Task: estimate the PBE+D3(BJ) result for CuSn<sub>2</sub>ZnO<sub>4</sub> (space group P4mm, no. 99).
Answer: density of states within about 0.2 eV of the Fermi level 0.228 states/eV per atom

Task: estimate the HSE06@PBE result for an isolated sheet of In<sub>3</sub>GaSe<sub>4</sub> (+1% biaxial strain in its plane).
Answer: theoretical smallest direct gap 2.336 eV

Q: What does DFT-LDA give for Hf<sub>3</sub>SnO<sub>8</sub> (space group P-43m, no. 215) (at 10 GPa)?
A: The lattice constant a is 4.973 Å, the density is 10.56 g/cm³, the mean distance to the nearest neighbour is 2.024 Å, the shortest distance from O to its first shell of neighbours is 1.954 Å, the longest distance from O to its first shell of neighbours is 2.073 Å and the change in volume is -3.559 %.

Q: What does PBE+D3(BJ) give for TiVCl<sub>6</sub> (space group P-31m, no. 162) (+1.6% uniaxial strain along [0001], other dimensions held)?
A: The mean distance to the nearest neighbour is 2.382 Å, the shortest distance from Ti to its first shell of neighbours is 2.380 Å and the longest distance from Ti to its first shell of neighbours is 2.380 Å.